{"compound": "TaC/o-Hf₀.₅Zr₀.₅O₂/TaC stack in short circuit ((001)-oriented Pca2_1 film, C-terminated (111) electrodes)", "system": "8 cation planes thick, ordered alloy, rock-salt TaC strained to fit the film, single domain, polarization counted from cubic fluorite", "method": "r2SCAN+rVV10", "remark": "not checked against measurements; an electrode reconstructed; an interface reacted", "E_⊥ in the film (normal to the film plane, negative if opposing P) [MV/cm]": 3.1}
{"compound": "gallium(III) antimonide-I", "system": "Au(Ga) center", "method": "hybrid DFT (HSE06)", "nearest-neighbour Au–Sb distance, charge state 0 [Å]": 2.62, "Au displacement from the ideal lattice site, charge state 0 [Å]": 0.02, "nearest-neighbour Au–Sb distance, charge state -1 [Å]": 2.62, "Au displacement from the ideal lattice site, charge state -1 [Å]": 0.02, "nearest-neighbour Au–Sb distance, charge state -2 [Å]": 2.62, "Au displacement from the ideal lattice site, charge state -2 [Å]": 0.01}